First-principles data

[r2SCAN+rVV10 with HSE06 band edges] Fm-3m TiN(100) on I-42d AgAlTe2(110) (remark: this method failed a lab check: a barrier's change between two metals on one substrate): Φ_Bn = 1.10 eV, Φ_Bp = 0.864 eV